| compound | symmetry | system | theory | remark | result |
|---|---|---|---|---|---|
| GeSb2Se4 | - | 2D sheet, bilayer, parallel stacking, Se over Sb | LDA | doubtful | work function 4.8 eV |
| VWSi2C4 | P3m1 | (2+2) SL | vdW-DF-cx | - | density of states within about 0.4 eV of the Fermi level 0.486 states/eV per atom |